{"formula": "zinc blende cobalt mononitride", "xc": "r²SCAN", "largest local moment [μB]": 0.65, "volume magnetization μ0M [T]": 0.424, "abs(P(EF)) [%]": 45, "E(lowest non-FM order) − E(FM) [meV per magnetic atom]": 11}
{"formula": "orthorhombic YFeO3", "sg": "Pnma", "xc": "r²SCAN", "largest local moment [μB]": 3.80, "volume magnetization μ0M [T]": 0.00, "E(lowest non-FM order) − E(FM) [meV per magnetic atom]": -279, "experiment": "saturation magnetisation 0.0106 T (orthoferrite, weak net moment of canted antiferromagnet)"}
{"formula": "GdUSe4", "sg": "Imm2", "xc": "r²SCAN", "remark": "the magnetic order is undecided", "largest local moment [μB]": 7.00, "volume magnetization μ0M [T]": 0.71, "abs(P(EF)) [%]": 85}
{"formula": "NiAsO3", "sg": "P-31m", "xc": "r2SCAN+U", "largest local moment [μB]": 1.70, "volume magnetization μ0M [T]": 0.00, "E(lowest non-FM order) − E(FM) [meV per magnetic atom]": -11}
{"formula": "Al4Mn", "sg": "I4/m", "xc": "r²SCAN", "largest local moment [μB]": 3.14, "volume magnetization μ0M [T]": 0.00, "abs(P(EF)) [%]": 0.00, "E(lowest non-FM order) − E(FM) [meV per magnetic atom]": -152}
{"formula": "Fe2SmH6", "sg": "P6/mmm", "xc": "r²SCAN", "remark": "4f moments left out", "largest local moment [μB]": 2.04, "volume magnetization μ0M [T]": 0.00, "abs(P(EF)) [%]": 0.00, "E(lowest non-FM order) − E(FM) [meV per magnetic atom]": -33}
{"formula": "Co2CaGe2", "sg": "I4/mmm", "xc": "r²SCAN", "largest local moment [μB]": 1.28, "volume magnetization μ0M [T]": 0.00, "abs(P(EF)) [%]": 0.00, "E(lowest non-FM order) − E(FM) [meV per magnetic atom]": -9}
{"formula": "Li4MgGe", "sg": "P-3m1", "xc": "r²SCAN", "remark": "the magnetic order is undecided", "largest local moment [μB]": 0.05, "volume magnetization μ0M [T]": 0.04, "abs(P(EF)) [%]": 28}